Calculated properties

## wurtzite Al$_{0.67}$Sc$_{0.33}$N(0001) thin-film capacitor with its top and bottom Pt(111) electrodes shorted together, 8 cation planes thick, ordered alloy with zigzag chains of the rarer cation, fcc Pt strained to fit the film, abrupt single-domain model, polarized from bottom to top, with one added H atom in the layer of cation plane 5 from the bottom, one per 55 Å², neutral cell, planes counted from the interface that the polarization points away from
r2SCAN+rVV10 results
remark: not checked against measurements
g(E$_{F}$) for cation layer 1: 0.020 per eV per cation
g(E$_{F}$) for cation layer 2: 0.0032 per eV per cation
g(E$_{F}$) for cation layer 3: 0.00036 per eV per cation
g(E$_{F}$) for cation layer 4: 9.8e-05 per eV per cation
g(E$_{F}$) for cation layer 5: 0.00020 per eV per cation
g(E$_{F}$) for cation layer 6: 0.00053 per eV per cation